DFT results

intermetallic ScNi3 (Pm-3m), constrained to the ScPt3 lattice by DFT (PBEsol) → mean density of states in a window of roughly ±0.2 eV centred on E_F 1.154 states/eV per atom, ⟨v_F⟩ 1.878 10⁵ m/s, DOS spin polarization near E_F -55.37 %, arithmetic mean of the Voigt and Reuss shear moduli 36.87 GPa, polycrystalline Young's modulus (Hill) 87.16 GPa, stiffness matrix element C11 84.49 GPa
intermetallic PdAu4Cu3Sn4 (C2/m) by PET-OMat-S (machine-learned potential) → arithmetic mean of the Voigt and Reuss shear moduli 23.75 GPa, polycrystalline Young's modulus (Hill) 65.57 GPa, Poisson's ratio (Voigt–Reuss–Hill average) 0.381, longitudinal wave velocity of the polycrystalline aggregate 3.286 km s⁻¹, v_t (polycrystal) 1.442 km s⁻¹, Debye temperature Θ_D from the average sound velocity 182.0 K
CsGeI2Br (P4/mmm) by r2SCAN meta-GGA → electron band mass 0.10 m_e
Ca2TiVO6 (calcium titanium vanadium oxide) (P4/mmm), constrained to the Sr2TiVO6 lattice by r2SCAN meta-GGA → mean density of states in a window of roughly ±0.2 eV centred on E_F 0.190 states/eV per atom, DOS spin polarization near E_F 99.71 %, maximum site-projected spin moment 0.981 μB
tetragonal PbTiO3 (P4mm) by GW (G0W0@PBE) → theoretical E_gap 3.58 eV
Sc5AlN6 (scandium aluminum nitride) (P2/m) by DFT (PBEsol) → shortest N–neighbor distance in the first coordination shell 2.135 Å, longest center-to-vertex distance in the N coordination polyhedron 2.251 Å
TlFeGeO4 (P213) by r2SCAN meta-GGA → maximum site-projected spin moment 4.040 μB
Ge2SbGaTe5 (P3m1) by DFT-LDA → heat of formation -0.12 eV per atom
Ga3AlN4 (Pm), -2% biaxial strain in the (001) plane by DFT (PBEsol) → longest center-to-vertex distance in the Ga coordination polyhedron 1.948 Å, strain along the (001) plane normal 1.335 %
GdCu10P4 (gadolinium copper phosphide) (C2/m) by PBE+U → heat of formation -0.26 eV per atom
D022 TiAl3 (I4/mmm), (001) plane strained biaxially by +3% by DFT (PBEsol) → volume per atom 16.3 A^3/atom
intermetallic Ti2GaAl (Cmmm), +0.75% uniaxial strain parallel to [010] by DFT (PBE) → softest optical mode frequency at q = 0 (negative if unstable) 128.1 cm^-1
fcc Pt by LAK → bulk modulus K 208 GPa; vs observed: bulk modulus = 278.3 GPa (300 K)
PtAsF, two-dimensional (2D) nanosheet, ε_yy = +3%, other strain components zero, y in-plane and ⊥ shortest lattice vector by HSE06 hybrid DFT → theoretical E_gap 2.63 eV
Li2SiO3 (Cmc2_1), -3.6% biaxial (001) strain at constant perpendicular cell length by rev-vdW-DF2 → theoretical min. direct gap 5.740 eV
MnS (manganese sulfide) (Cmc2_1) by HSE06 hybrid DFT → maximum site-projected spin moment 4.321 μB; vs observed: MnS (α, Fm-3m): ordered moment = 5 μB (for Mn, low temperature, neutron diffraction)